Computed values

1. GaAlP2 in Pm, Pm order with 56% unlike pairs: PBE+D3(BJ) (remark: doubtful: it includes the strain energy of another functional's geometry) energy relative to the Pm order with 44% unlike pairs 0.475 meV/atom
2. AlInN2 in Pm, Pm order with 56% unlike pairs: DFT-PBEsol (remark: doubtful: the cells may differ in a second way, such as a distortion that only some of them made, so their differences needn't come from the stated change) energy relative to the Pm order with 44% unlike pairs 0.108 meV/atom